Calculated properties

| crystal | symmetry | system | functional | remark | result |
|---|---|---|---|---|---|
| zinc-blende SiGe | F-43m | substitutional Cd on the Si site, ordered alloy, q = -2 | r2SCAN meta-GGA | such values missed their lab check; one k-point can split like atoms by about 0.3 eV | initial-state Ge 2p binding-energy shift from the perfect crystal (mean over 4 atoms 2.5 Å from the defect's centre) -1.24 eV |
| diamond-cubic germanium | Fd-3m | substitutional Si adjacent to O at an interstitial site, experimental lattice constants, q = 0 | r2SCAN meta-GGA | such values missed their lab check; one k-point can split like atoms by about 0.3 eV | initial-state Ge 2p binding-energy shift from the perfect crystal (one atom 3.9 Å from the defect's centre) -0.06 eV; initial-state Ge 2p binding-energy shift from the perfect crystal (one atom 4.2 Å from the defect's centre) 0.06 eV; initial-state Ge 2p binding-energy shift from the perfect crystal (one atom 4.3 Å from the defect's centre) 0.06 eV; initial-state Ge 2p binding-energy shift from the perfect crystal (one atom 4.4 Å from the defect's centre) -0.15 eV; initial-state Ge 2p binding-energy shift from the perfect crystal (mean over 2 atoms 4.5 Å from the defect's centre) -0.04 eV; initial-state Ge 2p binding-energy shift from the perfect crystal (mean over 2 atoms 5.9 Å from the defect's centre) -0.08 eV |
| tetragonal germanium dioxide | - | substitutional F on the O site adjacent to an O vacancy defect, net charge +1 e | r2SCAN meta-GGA | such values missed their lab check | initial-state Ge 2p binding-energy shift from the perfect crystal (mean over 2 atoms 1.4 Å from the defect's centre) 0.49 eV; initial-state O 1s binding-energy shift from the perfect crystal (mean over 3 atoms 2.4 Å from the defect's centre) 0.41 eV; initial-state Ge 2p binding-energy shift from the perfect crystal (one atom 3.2 Å from the defect's centre) 0.34 eV; initial-state Ge 2p binding-energy shift from the perfect crystal (one atom 3.4 Å from the defect's centre) 0.63 eV; initial-state O 1s binding-energy shift from the perfect crystal (mean over 4 atoms 3.6 Å from the defect's centre) 0.26 eV; initial-state O 1s binding-energy shift from the perfect crystal (mean over 4 atoms 3.7 Å from the defect's centre) 0.61 eV |